First-principles data

1. TiTa3Co2 (space group Fmm2): r2SCAN meta-GGA average QTAIM atomic volume of Ti 10.4 Å^3, average QTAIM atomic volume of Ta 16.8 Å^3, average QTAIM atomic volume of Co 14.8 Å^3
2. Nb2NiS6 (space group C2/m): r2SCAN+rVV10 average QTAIM atomic volume of Ni 12.0 Å^3, average QTAIM atomic volume of Nb 11.7 Å^3, average QTAIM atomic volume of S 22.6 Å^3
3. CaSb3 (space group P-1): r2SCAN+rVV10 average QTAIM atomic volume of Ca 15.5 Å^3, average QTAIM atomic volume of Sb 34.6 Å^3
4. skippenite (Bi2TeSe2): r2SCAN+rVV10 average QTAIM atomic volume of Bi 25.3 Å^3, average QTAIM atomic volume of Te 36.6 Å^3, average QTAIM atomic volume of Se 33.7 Å^3